Computed values

CHGNet 0.3.0 (machine-learned potential) predicts that the (110) facet of gamma-copper monobromide (F-43m) (d_slab = 10.1 Å) has a surface energy of 0.03 J/m². MACE-MPA-0 (machine-learned potential) predicts that a neutral N vacancy (site 5 of 6) in InScAl4N6 (P3m1) (36-atom cell, from the pure elements) has a defect formation energy of 4.18 eV. vdW-DF-cx gives a 2D sheet of MoSeTe (P-3m1) (number of layers: 2) an electron affinity of 3.56 eV. r2SCAN meta-GGA predicts that Ba2O6TaZr (Fm-3m) has a bulk modulus of 177 GPa.